With r2SCAN+rVV10, we obtain for K2ZnPo2 (Ibam) an absolute value of the nuclear quadrupole coupling constant of zinc of 1.32 MHz, a highest Zn NQR frequency of 0.385 MHz, a V_zz at the Po nucleus of -50.5 ×10²¹ V/m² and an electric field gradient asymmetry η at the polonium nucleus of 0.06.
With r2SCAN + SOC, we obtain for CsLiSeO4 (P31c, #159) an E_g (r2SCAN+SOC) of 4.88 eV.
Calculations on the 119Sn Mössbauer parameters of Sr4Ca3Sn3N2 (Cmmm, #65) with r2SCAN yield a ⟨δ⟩ relative to CaSnO3 or SnO2 of 1.94 mm/s.
Calculations on RbBa4F10 (I4/mmm, #139) with r2SCAN yield a V_zz at the Rb nucleus of -3.36 ×10²¹ V/m², an electric field gradient asymmetry η at the rubidium nucleus of 0.43, an absolute value of the nuclear quadrupole coupling constant of rubidium of 10.8 MHz and a highest Rb NQR frequency of 5.58 MHz.
With r2SCAN+rVV10, we obtain for KUH2Cl8 (P-1) a density of states effective mass for electrons of 7.5 m_0, an effective density of states for electrons at room temperature of 5.2e+20 cm⁻³, an energy distance to the next-lowest conduction band with the same spin orientation of 0.01 eV, an energy separation to the opposite-spin conduction band minimum of 0.31 eV, a m_dh* of 23 m_0 and a VB effective density of states at room temperature of 2.8e+21 cm⁻³.
With r2SCAN, we obtain for CaCr2Al10 (P4/nmm, #129) an atomic volume of 17 Å^3/atom.
With r2SCAN + SOC, we obtain for SrSnS3 (R-3, #148) a valence-band spin splitting of 0.00 meV, a valence-band linear Rashba/Dresselhaus spin-splitting coefficient of 0.00 eV Å, a conduction-band spin splitting Δ_c of 0.00 meV and a coefficient α of the linear-in-k spin splitting in the conduction band of 0.00 eV Å.
With r2SCAN+rVV10, we obtain for copper nitrate (P-1, #2) a magnetization of 0.12 T.
With r2SCAN+rVV10, we obtain for GdTlPo2 (R-3m, #166) an occupation n_6p per Tl atom of 1.1, a normalized first moment of the occupied Tl 6p projected density of states about the VBM of -4.24 eV, an occupation n_6p per Po atom of 4.5 and a normalized first moment of the occupied Po 6p projected density of states about the VBM of -2.51 eV.
Calculations on KCa2Br5 (Immm, #71) with r2SCAN+rVV10 yield an electron effective mass m_e* along the b direction of 0.36 m_0, an electron m* (∥ a) of 0.37 m_0 and an effective electron mass in the c direction of 0.50 m_0.
Calculations on Sr2Pt4ZnSb3 (P-4m2, #115) with r2SCAN yield a formation energy of -0.9 eV/atom.
Calculations on MnGaSe3 (Pnma, #62) with r2SCAN yield a manganese 3d density of states at the Fermi energy per eV per manganese atom of 0.30, a gallium 4s density of states at the Fermi energy per eV per gallium atom of 0.005, a gallium 4p density of states at the Fermi energy per eV per gallium atom of 0.039 and a selenium 4p density of states at the Fermi energy per eV per selenium atom of 0.29.
Calculations on InPuSnCl6 (P4_2nm, #102) with r2SCAN+U yield a V_zz at the In nucleus of 1.31 ×10²¹ V/m², an electric field gradient asymmetry η at the indium nucleus of 0.26, an absolute value of the nuclear quadrupole coupling constant of indium of 24.4 MHz, a highest In NQR frequency of 4.05 MHz, a V_zz at the Sn nucleus of -2.07 ×10²¹ V/m² and an electric field gradient asymmetry η at the tin nucleus of 0.58.
With r2SCAN, we obtain for Ca4AgIn12 (Im-3m, #229) a CIE L* of 90, a CIELAB a* (+ red, − green) of 0.00, a b* of 4 and a C* of 4.
With r2SCAN+rVV10, we obtain for K3InP2 (Ibam, #72) a CBM effective mass of 0.21 m_0.
With r2SCAN, we obtain for Ca2MgZn2 (Cmmm, #65) an atomic volume of 25 Å^3/atom.
Calculations on AgGa8 (I4/mmm, #139) with r2SCAN yield an interband ε_2 at 0.5 eV of 281, an interband ε_2 at 0.75 eV of 156, an interband ε_2 at 1 eV of 95, an interband ε_2 at 1.25 eV of 61, an interband ε_2 at 1.5 eV of 45 and an interband ε_2 at 2 eV of 21.
Calculations on arsenopyrite-type FeAsTe with GW (G0W0@r2SCAN) yield a calculated E_g of 1.0 eV.
Calculations on Ca2TaIr3 (P6_3/mmc, #194) with r2SCAN yield a N(E_F) including spin-orbit coupling of 0.56 per eV per atom and a spin-orbit-corrected cohesive energy E_coh of 5.76 eV/atom.
Calculations on TiTaGaN (P-6m2, #187) with r2SCAN yield a titanium 3d density of states at the Fermi energy per eV per titanium atom of 0.93, a tantalum 5d density of states at the Fermi energy per eV per tantalum atom of 0.68, a gallium 4s density of states at the Fermi energy per eV per gallium atom of 0.033, a gallium 4p density of states at the Fermi energy per eV per gallium atom of 0.12 and a nitrogen 2p density of states at the Fermi energy per eV per nitrogen atom of 0.098.
With r2SCAN, we obtain for V2Fe4Al3 (P-3m1, #164) a d(log moment)/d(log volume) of 2.54 and an inverse volume compressibility of 144 GPa.
Calculations on Sr2Ca (I4/mmm, #139) with r2SCAN yield an interband ε_2 at 0.5 eV of 52, an interband ε_2 at 0.75 eV of 30, an interband ε_2 at 1 eV of 22, an interband ε_2 at 1.25 eV of 16, an interband ε_2 at 1.5 eV of 11 and an interband ε_2 at 2 eV of 4.4.
With r2SCAN+U, we obtain for EuCrO3 (Pnma, #62) an occupation n_2p per O atom of 4.9 and a DOS-weighted average of E − E_F over occupied O 2p states of -3.37 eV.
Calculations on Nb3SI3Br4 (P3m1, #156) with r2SCAN + SOC yield a valence-band spin splitting of 28 meV, a valence-band linear Rashba/Dresselhaus spin-splitting coefficient of 0.13 eV Å and a conduction-band spin splitting Δ_c of 3 meV.
Calculations on In2SnMoO8 (Cmmm) with r2SCAN yield a V_zz at the In nucleus of 6.74 ×10²¹ V/m², an electric field gradient asymmetry η at the indium nucleus of 0.57, an absolute value of the nuclear quadrupole coupling constant of indium of 126 MHz, a highest In NQR frequency of 20.4 MHz, a V_zz at the Sn nucleus of -20.3 ×10²¹ V/m² and an electric field gradient asymmetry η at the tin nucleus of 0.40.
Calculations on Cs2RbTlBi2 (Ibam, #72) with r2SCAN+rVV10 shifted to the HSE06 gap yield a calculated absorption onset energy minus bandgap of 0.16 eV, a direct absorption edge (α = 10 μm⁻¹) of 1.18 eV, an absorption coefficient at 589 nm from direct transitions of 20 per μm and an ideal solar cell efficiency η (thickness L = 0.5 μm, direct absorption) of 16.7 %.
With r2SCAN+rVV10, we obtain for La4SnAs2 (I-42d) a spin contribution to the total magnetic moment with SOC of 0.71 μB per formula unit.
Calculations on Y2WMoSi2C (Cm) with r2SCAN yield a formation energy of -0.6 eV/atom.
With r2SCAN+U, we obtain for BiCoTeO6 (P-31c) a formation energy relative to the convex hull of 0.0 meV atom⁻¹, a volumetric mass density of 7.31 g/cm^3 and a formation energy with SOC of -1.245 eV/atom.
With r2SCAN + SOC, we obtain for V2Mn3Ru3 (R3m) a magneto-crystalline anisotropy energy density K_MCA of -0.32 MJ/m³, a magnetic anisotropy energy (MAE) of -0.043 meV per magnetic atom and a spin magnetization of 0.74 T.
Calculations on Y11Mn12C18 (I-43m, #217) with r2SCAN yield an occupation n_4d per Y atom of 2.0, an occupation n_3d per Mn atom of 5.7, a DOS-weighted average of E − E_F over occupied Mn 3d states of -2.81 eV, an occupation n_2p per C atom of 3.3 and a DOS-weighted average of E − E_F over occupied C 2p states of -3.93 eV.
Calculations on Cm2SBr4 (C2/c) with HSE06 yield a calculated min. direct gap of 4.07 eV and a calculated band gap in the presence of spin-orbit coupling of 3.74 eV.